formula  space group  theory  result
orthorhombic Ho-Th-Al compound HoThAl₄  Immm, No. 71  DFT-r2SCAN  density 6.43 g/cm³; states at Fermi level 0.304 per eV per atom
tetragonal BaCuTeF  P4/nmm, No. 129  DFT-r2SCAN  density 6.27 g/cm³; energy above competing phases -10 meV/atom; cohesive energy 4.41 eV/atom